DFT results

When interstitial-type H defect near the boundary of non-crystalline La2O3 on non-crystalline SiO2 (inside the amorphous La2O3 film, 1.6 Å off interface 1, +1 state bonded to 1 lanthanum and 1 oxygen, -1 state bonded to 3 lanthanum) is calculated with r2SCAN (remark: one site in one model; one charge is only metastable; the H stays a proton, with its electrons on the stack's own atoms; its depth differs with its charge; the same calculation in HSE06 missed its lab check), the thermodynamic charge-state transition energy (+1/0) measured from the valence band top of amorphous La2O3 is 3.98 eV.
When O vacancy in the vicinity of the a-HfO2/a-La2O3 interface (4.1 Å from interface 2 in a-HfO2, coordinated by 3 Hf) is calculated with r2SCAN (remark: one site in one model; the glass itself may hold the carrier; the same calculation in HSE06 missed its lab check), the thermodynamic charge-state transition energy (0/-2) measured from the valence band top of amorphous La2O3 is 3.48 eV.